IrPTe (space group Pca2<sub>1</sub>, orthorhombic) was studied in DFT (r2SCAN), where its mean electron effective mass equals 0.61 electron masses.

Mg<sub>3</sub>Cd<sub>3</sub>S<sub>4</sub>Se<sub>2</sub> (space group P4mm, tetragonal) was studied in BEEF-vdW, where its mean electron effective mass equals 0.28 electron masses.

GaAl<sub>3</sub>P<sub>3</sub>Sb (space group Pmm2, orthorhombic) was studied in DFT (r2SCAN) (remark: doubtful), where its mean electron effective mass equals 0.30 electron masses.

CdZn<sub>5</sub>S<sub>4</sub>Se<sub>2</sub> (space group P3m1, trigonal) was studied in optB86b-vdW, where its mean electron effective mass equals 0.13 electron masses.

Within DFT (PBEsol), BaAu<sub>2</sub>SiSe<sub>4</sub> (space group I222, orthorhombic) is found to have a mean electron effective mass of 0.25 electron masses.

Within BLYP, Rb2PbZnF6 (space group Fm-3m) is found to have a mean electron effective mass of 0.67 electron masses.

Within DFT (PBEsol), GeHfN<sub>2</sub>O (space group Cm, monoclinic) is found to have a mean electron effective mass of 0.44 electron masses.

MgZnHfTiN4 (space group P2/m) was studied in DFT-LDA (remark: doubtful), where its mean electron effective mass equals 0.49 electron masses.

Within vdW-DF3-opt1, ScGaWO<sub>6</sub> (space group P-31c, trigonal) is found to have a mean electron effective mass of 1.10 electron masses.

Ba<sub>6</sub>ZrSe<sub>2</sub>S<sub>6</sub> (space group Fm-3m, cubic) was studied in DFT (PBEsol), where its mean electron effective mass equals 0.55 electron masses.

In<sub>3</sub>AlO<sub>6</sub> (space group P-6m2, hexagonal) was studied in DFT (PBEsol), where its mean electron effective mass equals 0.21 electron masses.

CaCdBi<sub>2</sub>S<sub>4</sub>Br<sub>2</sub> (space group C2/m, monoclinic) was studied in DFT (r2SCAN), where its mean electron effective mass equals 0.41 electron masses.

Within DFT (r2SCAN), MgSc2SeSTe2 (space group P1) is found to have a mean electron effective mass of 1.27 electron masses.

Within DFT (PBEsol), B3P2N (space group P3m1) (remark: doubtful: the gap is so narrow that the bands may be inverted) is found to have a mean electron effective mass of 0.47 electron masses.

KRbS (space group P6<sub>3</sub>/mmc, hexagonal) was studied in DFT (PBEsol), where its mean electron effective mass equals 0.29 electron masses.

Within MS0, LiCaCl3 (space group R3c) (remark: doubtful) is found to have a mean electron effective mass of 0.48 electron masses.

SrCu<sub>2</sub>Te<sub>2</sub> (space group P-3m1, trigonal) was studied in DFT (r2SCAN) (remark: doubtful), where its mean electron effective mass equals 0.20 electron masses.

Zn2HgO3 (space group R-3m) was studied in DFT (r2SCAN), where its mean electron effective mass equals 0.25 electron masses.

Within DFT (PBEsol), Rb<sub>2</sub>ZnI<sub>3</sub>Cl (space group Immm, orthorhombic) is found to have a mean electron effective mass of 0.43 electron masses.

CaGa<sub>2</sub>SiN<sub>4</sub> (space group I-42m, tetragonal) was studied in r²SCAN-L, where its mean electron effective mass equals 0.23 electron masses.

Within hybrid DFT (HSE06), K2Ag2SeTe (space group P-6m2) is found to have a mean electron effective mass of 0.14 electron masses.

SnZrCl<sub>6</sub> (space group R-3, rhombohedral) was studied in AM05, where its mean electron effective mass equals 0.62 electron masses.

Cu<sub>2</sub>HgIn<sub>2</sub>S<sub>5</sub> (space group Cm, monoclinic) was studied in hybrid DFT (HSE06), where its mean electron effective mass equals 0.13 electron masses.

Within DFT-LDA, Sn<sub>5</sub>Ge<sub>3</sub>Si<sub>2</sub> (space group Cm, monoclinic) (remark: doubtful: the gap is so narrow that the bands may be inverted) is found to have a mean electron effective mass of 0.11 electron masses.